Simulation summary

## amorphous InGaZnO_x (In/Ga/Zn molar ratio 2/1/2), hydroxyl's O at an O vacancy holding two H (charge +2)
HSE06 ΔSCF on r2SCAN geometries results
remark: a learned potential made the glass; some sites aren't minima in HSE06; some sites include a lasting rearrangement of the glass
O 1s binding energy shift scatter (1σ, 7 sites): 0.31 eV